* Hg6Si2O7 (space group C2/m, no. 12): DFT-PBEsol shortest distance from Si to its first shell of neighbours 1.624 Å, longest distance from Si to its first shell of neighbours 1.655 Å
* BaMgHfTiO6 (space group F-43m, no. 216): GW (G₀W₀@PBE) calculated band gap 2.28 eV
* intermetallic Co3Au3PdZn (space group P4mm, no. 99): DFT (LDA) density of states within about 0.2 eV of the Fermi level 1.091 states/eV per atom, spin polarisation near the Fermi level -73.17 %, largest spin moment on one atom 1.763 μB
* barium yttrium tantalate (space group Fm-3m, no. 225): CHGNet 0.3.0 (machine-learned potential) volume 15.6 Å³/atom